| crystal | system | functional | remark | result |
|---|---|---|---|---|
| gallium zinc oxide (amorphous, 1 Ga per 5 Zn) | Zn atom (bonded to 4 O; to 5 O without the defect; 2.03 Å from the defect) at an O vacancy holding one H (charge +1; as H on metal; the missing O was bonded to 4 Zn; nearest metals Zn at 1.9 Å, Zn at 2.0 Å, Zn at 2.0 Å, Zn at 2.4 Å and Zn at 3.1 Å) | r2SCAN | such values missed their lab check; a learned potential made the glass | ⁶⁷Zn quadrupolar coupling constant C_Q -23.1 MHz; electric-field-gradient (EFG) asymmetry η 0.70 |
| indium zinc oxide (amorphous, 1 In per 2 Zn) | Zn atom (bonded to 4 O; 2.15 Å from the defect) at an O vacancy (charge +2; the missing O was bonded to 2 In and 2 Zn; nearest metals Zn at 2.2 Å, Zn at 2.7 Å, In at 2.8 Å, In at 3.0 Å and Zn at 3.1 Å) | LAK on r2SCAN geometries | such values missed their lab check; a learned potential made the glass | ⁶⁷Zn quadrupolar coupling constant C_Q 35.6 MHz |
| amorphous In-Ga-Zn oxide (In:Ga:Zn = 1:3:6) | Zn atom (bonded to 4 O; 3.52 Å from the defect) at an O vacancy (charge +2; the missing O was bonded to 2 Ga and 2 Zn; nearest metals Zn at 2.1 Å, Ga at 2.5 Å, Zn at 2.5 Å, Ga at 3.3 Å and Ga at 3.3 Å) | HSE06 on r2SCAN geometries | such values missed their lab check; a learned potential made the glass; includes a lasting rearrangement of the glass | ⁶⁷Zn quadrupolar coupling constant C_Q 18.8 MHz |
| amorphous In-Zn oxide (In:Zn = 1:5) | Zn atom (bonded to 3 O and 1 H; to 4 O without the defect; 1.81 Å from the defect) at an O vacancy holding one H (charge -1; as H on metal; the missing O was bonded to 2 In and 2 Zn; nearest metals Zn at 1.8 Å, Zn at 2.0 Å, In at 2.3 Å, In at 2.7 Å and Zn at 3.4 Å) | LAK on r2SCAN geometries | such values missed their lab check; a learned potential made the glass; it may ionize in a larger cell; metals trap two of the electrons, and in HSE06 such forms are almost never as stable as charge +1 | ⁶⁷Zn quadrupolar coupling constant C_Q 24.1 MHz |
| indium zinc oxide (amorphous, 1 In per 3 Zn) | Zn atom (bonded to 3 O; to 4 O without the defect; 2.29 Å from the defect) at an O vacancy holding two H (charge 0; as two H on metals; the missing O was bonded to 4 Zn; nearest metals Zn at 1.7 Å, Zn at 2.0 Å, Zn at 2.5 Å, Zn at 3.1 Å and Zn at 3.4 Å) | r2SCAN | such values missed their lab check; a learned potential made the glass; includes a lasting rearrangement of the glass; the sign means little, as η is near 1 | ⁶⁷Zn quadrupolar coupling constant C_Q 46.8 MHz; electric-field-gradient (EFG) asymmetry η 0.91 |
| amorphous Ga-Zn oxide (Ga:Zn = 1:2) | Zn atom (bonded to 4 O; 3.91 Å from the defect) at interstitial H (charge -1; as H on metal; nearest metals Ga at 1.6 Å, Ga at 2.4 Å, Zn at 3.0 Å, Zn at 3.2 Å and Zn at 3.3 Å) | HSE06 on r2SCAN geometries | such values missed their lab check; a learned potential made the glass; usually not the lowest form at this charge; includes a lasting rearrangement of the glass | ⁶⁷Zn quadrupolar coupling constant C_Q 19.9 MHz |
| amorphous InGaZnO4 | Zn atom (bonded to 5 O; to 4 O without the defect; 3.17 Å from the defect) at an O vacancy holding one H (charge -1; as H on metal; the missing O was bonded to 2 Ga and 1 Zn; nearest metals Ga at 1.4 Å, Zn at 1.9 Å, Ga at 2.3 Å, Ga at 3.0 Å and Zn at 3.4 Å) | HSE06 on r2SCAN geometries | such values missed their lab check; a learned potential made the glass; it may ionize in a larger cell; metals trap two of the electrons, and in HSE06 such forms are almost never as stable as charge +1 | ⁶⁷Zn quadrupolar coupling constant C_Q 20.9 MHz |